r2SCAN+rVV10 run on C₂₆H₁₈Mn₄N₂₀O₁₀ (space group P1̄, No. 2) finished: Mn 3d partial density of states at the Fermi level per eV per Mn atom = 0.72, C 2p partial density of states at the Fermi level per eV per C atom = 0.12, O 2p partial density of states at the Fermi level per eV per O atom = 0.082, N 2p partial density of states at the Fermi level per eV per N atom = 0.12, H 1s partial density of states at the Fermi level per eV per H atom = 0.00
r²SCAN run on Y4MgFe (space group C2/m) finished: Y 4d partial density of states at the Fermi level per eV per Y atom = 1.02, Fe 3d partial density of states at the Fermi level per eV per Fe atom = 0.67
r²SCAN run on Zr₂PdSi₂ (space group C2/m, No. 12) finished: Zr 4d partial density of states at the Fermi level per eV per Zr atom = 0.75, Pd 4d partial density of states at the Fermi level per eV per Pd atom = 0.18, Si 3p partial density of states at the Fermi level per eV per Si atom = 0.13
r2SCAN+rVV10 run on K₂SrInAs₂ (space group Pmc2₁, No. 26) finished: Sr 4d partial density of states at the Fermi level per eV per Sr atom = 0.13, In 5s partial density of states at the Fermi level per eV per In atom = 0.18, In 5p partial density of states at the Fermi level per eV per In atom = 0.25, As 4s partial density of states at the Fermi level per eV per As atom = 0.018, As 4p partial density of states at the Fermi level per eV per As atom = 0.24
r²SCAN run on TaNi₁₅Cu₄ (space group P4/mmm, No. 123) finished: Ta 5d partial density of states at the Fermi level per eV per Ta atom = 0.39, Ni 3d partial density of states at the Fermi level per eV per Ni atom = 0.75, Cu 3d partial density of states at the Fermi level per eV per Cu atom = 0.24
r²SCAN run on Rh3Ir2Cu (space group P4/mmm) finished: Rh 4d partial density of states at the Fermi level per eV per Rh atom = 1.11, Ir 5d partial density of states at the Fermi level per eV per Ir atom = 1.08, Cu 3d partial density of states at the Fermi level per eV per Cu atom = 0.32
r²SCAN run on La₂Ir₄SnSi₃ (space group P4̄m2, No. 115) finished: La 5d partial density of states at the Fermi level per eV per La atom = 0.48, La 4f partial density of states at the Fermi level per eV per La atom = 0.071, Ir 5d partial density of states at the Fermi level per eV per Ir atom = 0.36, Sn 5s partial density of states at the Fermi level per eV per Sn atom = 0.034, Sn 5p partial density of states at the Fermi level per eV per Sn atom = 0.36, Si 3p partial density of states at the Fermi level per eV per Si atom = 0.26
r²SCAN run on SrRhPdAl5 (space group Imm2) finished: Sr 4d partial density of states at the Fermi level per eV per Sr atom = 0.38, Rh 4d partial density of states at the Fermi level per eV per Rh atom = 0.44, Pd 4d partial density of states at the Fermi level per eV per Pd atom = 0.16, Al 3p partial density of states at the Fermi level per eV per Al atom = 0.36
r²SCAN run on ZrNb₅C₄ (space group C2/m, No. 12) finished: Zr 4d partial density of states at the Fermi level per eV per Zr atom = 0.23, Nb 4d partial density of states at the Fermi level per eV per Nb atom = 0.64, C 2p partial density of states at the Fermi level per eV per C atom = 0.089
r2SCAN+rVV10 run on CrTaSe₄ (space group P2/m, No. 10) finished: Cr 3d partial density of states at the Fermi level per eV per Cr atom = 0.051, Ta 5d partial density of states at the Fermi level per eV per Ta atom = 0.30, Se 4p partial density of states at the Fermi level per eV per Se atom = 0.11
r²SCAN run on AgPd₂Rh₃Se₈ (space group R3m, No. 160) finished: Ag 4d partial density of states at the Fermi level per eV per Ag atom = 0.20, Pd 4d partial density of states at the Fermi level per eV per Pd atom = 0.63, Rh 4d partial density of states at the Fermi level per eV per Rh atom = 0.57, Se 4p partial density of states at the Fermi level per eV per Se atom = 0.63
r²SCAN run on Y₂MgCu₂ (space group Immm, No. 71) finished: Y 4d partial density of states at the Fermi level per eV per Y atom = 1.07, Cu 3d partial density of states at the Fermi level per eV per Cu atom = 0.087
r²SCAN run on Y₆BiAs₂S₃ (space group C2/m, No. 12) finished: Y 4d partial density of states at the Fermi level per eV per Y atom = 0.55, Bi 6s partial density of states at the Fermi level per eV per Bi atom = 0.004, Bi 6p partial density of states at the Fermi level per eV per Bi atom = 0.15, As 4s partial density of states at the Fermi level per eV per As atom = 0.003, As 4p partial density of states at the Fermi level per eV per As atom = 0.076, S 3p partial density of states at the Fermi level per eV per S atom = 0.061
r²SCAN run on Ir₃Te₂Se₆ (space group R3̄, No. 148) finished: Ir 5d partial density of states at the Fermi level per eV per Ir atom = 0.46, Te 5s partial density of states at the Fermi level per eV per Te atom = 0.098, Te 5p partial density of states at the Fermi level per eV per Te atom = 0.24, Se 4p partial density of states at the Fermi level per eV per Se atom = 0.30
r²SCAN run on VIr (space group Cmcm, No. 63) finished: V 3d partial density of states at the Fermi level per eV per V atom = 0.50, Ir 5d partial density of states at the Fermi level per eV per Ir atom = 0.15
r²SCAN run on PdRhO₄ (space group P2₁/c, No. 14) finished: Pd 4d partial density of states at the Fermi level per eV per Pd atom = 0.063, Rh 4d partial density of states at the Fermi level per eV per Rh atom = 0.33, O 2p partial density of states at the Fermi level per eV per O atom = 0.093
r²SCAN run on CaRhPd₂Ga₄ (space group R3̄m, No. 166) finished: Ca 3d partial density of states at the Fermi level per eV per Ca atom = 0.33, Rh 4d partial density of states at the Fermi level per eV per Rh atom = 0.70, Pd 4d partial density of states at the Fermi level per eV per Pd atom = 0.27, Ga 4s partial density of states at the Fermi level per eV per Ga atom = 0.071, Ga 4p partial density of states at the Fermi level per eV per Ga atom = 0.36
r²SCAN run on YHf₂Zn₉ (space group R3̄m, No. 166) finished: Y 4d partial density of states at the Fermi level per eV per Y atom = 0.94, Hf 5d partial density of states at the Fermi level per eV per Hf atom = 1.32, Zn 3d partial density of states at the Fermi level per eV per Zn atom = 0.014
r²SCAN run on Sc₆Rh₂Au (space group Immm, No. 71) finished: Sc 3d partial density of states at the Fermi level per eV per Sc atom = 0.93, Rh 4d partial density of states at the Fermi level per eV per Rh atom = 0.17, Au 5d partial density of states at the Fermi level per eV per Au atom = 0.075
r²SCAN run on Sr2HfRuO6 (space group Fm-3m) finished: Sr 4d partial density of states at the Fermi level per eV per Sr atom = 0.033, Hf 5d partial density of states at the Fermi level per eV per Hf atom = 0.10, Ru 4d partial density of states at the Fermi level per eV per Ru atom = 1.73, O 2p partial density of states at the Fermi level per eV per O atom = 0.098
r²SCAN run on Y₂NbPt₄Ge₃ (space group P4̄m2, No. 115) finished: Y 4d partial density of states at the Fermi level per eV per Y atom = 0.71, Nb 4d partial density of states at the Fermi level per eV per Nb atom = 0.62, Pt 5d partial density of states at the Fermi level per eV per Pt atom = 0.47, Ge 4s partial density of states at the Fermi level per eV per Ge atom = 0.021, Ge 4p partial density of states at the Fermi level per eV per Ge atom = 0.31
r²SCAN run on ErRu₂Ge₂ (space group I4/mmm, No. 139) finished: Er 5d partial density of states at the Fermi level per eV per Er atom = 0.47, Ru 4d partial density of states at the Fermi level per eV per Ru atom = 0.57, Ge 4s partial density of states at the Fermi level per eV per Ge atom = 0.030, Ge 4p partial density of states at the Fermi level per eV per Ge atom = 0.16
r²SCAN run on SrZrNbIr₂ (space group I4̄m2, No. 119) finished: Sr 4d partial density of states at the Fermi level per eV per Sr atom = 0.35, Zr 4d partial density of states at the Fermi level per eV per Zr atom = 0.59, Nb 4d partial density of states at the Fermi level per eV per Nb atom = 0.96, Ir 5d partial density of states at the Fermi level per eV per Ir atom = 0.23
r²SCAN run on La₂MnScSe₅ (space group Cmc2₁, No. 36) finished: La 5d partial density of states at the Fermi level per eV per La atom = 0.50, La 4f partial density of states at the Fermi level per eV per La atom = 0.23, Mn 3d partial density of states at the Fermi level per eV per Mn atom = 0.77, Sc 3d partial density of states at the Fermi level per eV per Sc atom = 1.54, Se 4p partial density of states at the Fermi level per eV per Se atom = 0.048